DFT results

Q: What does r²SCAN give for Zr2Ti2BiAs [#107]?
A: The Ti spin moment magnitude (with SOC) is 0.34 Bohr magnetons.